Compound & Symmetry & Case & Theory & Work of adhesion Wad on Pd(001) (r2SCAN) [J/m^2] & Wetting ratio Wad/2γ with Pd(001) (r²SCAN) & Specific interfacial energy in contact with palladium (001) using the r2SCAN functional [J/m^2] \\
\hline
K2SrTa2O7 & I4/mmm & partner: Pd(001), face: (0 0 1) & r2SCAN & 0.18 & 0.05 & 1.80 \\